At the r2SCAN+rVV10 level, trigonal CrSeBr in P3m1 shows a monolayer thickness excluding van der Waals radii of 2.94 angstrom, a lattice strain on going from bulk to free-standing monolayer of -0.2 %, a center-to-center distance between adjacent layers in the bulk of 6.16 angstrom and a d_min (interlayer, atom to atom) of 3.85 angstrom.